Compound  Space group  System  Theory  Volume [Å³ per atom]
Ni9PtFe2  Cmmm, no. 65  +3% [001] uniaxial strain  DFT (PBEsol)  11.1